Q: What does HSE06 give for a C–vacancy defect pair (C_O–v_O) in m-ZrO₂ (charge +1, spin 1/2, on the O site with 4 Zr at a mean 2.21 Å and the O site with 3 Zr at a mean 2.09 Å, about C1 symmetry, nucleus: Zr with 5 O at 2.05 to 2.18 Å and 1 C at 2.18 Å, 2.18 Å from the atom with the most spin) (remark: this charge is never the stable one)?
A: The quadrupolar coupling constant of ⁹¹Zr is -41.8 MHz, the ηQ is 0.45, the spin density integrated over the atom's Voronoi cell is 0.026 electrons, the s-projected spin magnetization within the atom's PAW sphere is 0.003 electrons, the local p-channel spin population (PAW-sphere projection) is 0.002 electrons and the d contribution to the site's PAW-sphere spin magnetisation is 0.016 electrons.

Q: What does PBEsol on HSE06 geometries give for interstitial O next to interstitial O in HfZrO4 [Pc] (polar orthorhombic phase, Hf and Zr in alternate (001) planes, charge -1, spin 1/2, about C1 symmetry, nucleus: Zr with 9 O at 2.04 to 2.82 Å, 2.1 Å from the atom with the most spin) (remark: this charge is never the stable one)?
A: The quadrupolar coupling constant of ⁹¹Zr is 30.7 MHz and the spin density integrated over the atom's Voronoi cell is -0.010 electrons.